Simulation summary

formula & symmetry & functional & remark & formation enthalpy [eV/atom] \\
\hline
TiMo₂NbC₄ & Pmm2 & r2SCAN+SOC & - & -0.43 \\
PdGeS4 & P2/m & DFT-r2SCAN & doubtful: it includes the strain energy of another functional's geometry & -0.31 \\
Hf₄AlB₂Te & P6̄m2 & AM05 & - & -0.55 \\
Ta5Ru3 & P4/mmm & MACE-MPA-0 (machine-learned potential) & - & -0.31 \\
In₃GaP₃As & R3m & DFT-r2SCAN & - & -0.38 \\
Cu₃Ni & R3̄m & PET-OMat-S (machine-learned potential) & - & 0.05 \\
Ni₂ZnSb & Fm3̄m & BEEF-vdW & - & -0.12 \\
TiNbW2N4 & Pmm2 & rSCAN & doubtful: it includes the strain energy of another functional's geometry & -0.95 \\
In₄NAs₂Bi & I4̄ & MS-PBEl & doubtful: it includes the strain energy of another functional's geometry & 0.06 \\
CsGaPH & P3m1 & DFT (LDA) & - & -0.43 \\
Ca₄Ta₂O₉ & P6₃/m & MACE-MPA-0 (machine-learned potential) & - & -3.21 \\
Cd₆S₃Se₂Te & C2/m & DFT (LDA) & doubtful: it includes the strain energy of another functional's geometry & -0.45 \\
RbLiNa₂SeS & Imm2 & DFT-PBEsol & - & -0.97 \\
LaSc₃O₆ & R3̄ & DFT-r2SCAN & - & -3.67 \\
LuCuS₂ & P4̄2₁m & DFT-PBEsol & - & -1.35 \\
RaAg₂Cl₆ & Immm & DFT-HSE06 & doubtful: it relaxed to a cell whose proportions differ from the given one's by over 8% & -1.11 \\
YWB₄ & P6/mmm & SCAN & - & -0.43 \\
In2Ga2TeS5 & Cm & HSE06+D3(BJ) & - & -0.77 \\
InGa₅Sb₆ & Pmm2 & rev-vdW-DF2 & doubtful: it includes the strain energy of another functional's geometry & -0.10 \\
NaSr₂LaSe₄ & P2/m & DFT-PBEsol & - & -1.88 \\
Ca₂Au₂SeTeF₂ & P4mm & DFT-HSE06 & - & -1.93 \\
Li₃TaO₄ & I4̄2m & AM05 & - & -2.57 \\
Ga₂SSe₂ & Imm2 & DFT-PBEsol & - & -0.60 \\
Ni₃Zn₂Al & Cmmm & PET-OMat-S (machine-learned potential) & - & -0.39 \\
Zr2Si3 & Fdd2 & PET-OMAD-S (machine-learned potential) & - & -0.75 \\
Ta2WCN2 & Cm & revTPSS & doubtful: it includes the strain energy of another functional's geometry & -0.82 \\
Al₅AsSb₄ & R3m & AM05 & doubtful: it includes the strain energy of another functional's geometry & -0.15 \\
Cd₂Zn₃S₃Te₂ & R3m & DFT-HSE06 & - & -0.69 \\
RbCdP & P6̄m2 & PET-OMAD-S (machine-learned potential) & - & -0.32 \\
Hf₂TiGeC₄ & P3m1 & MACE-MPA-0+D3(BJ) (machine-learned potential) & doubtful: it relaxed to a cell whose proportions differ from the given one's by over 8% & -0.03 \\
VPt & Pm3̄m & rSCAN & - & -0.38 \\
Fe₂Co₃Ge & P3̄m1 & SevenNet-l3i5 (machine-learned potential) & - & -0.19 \\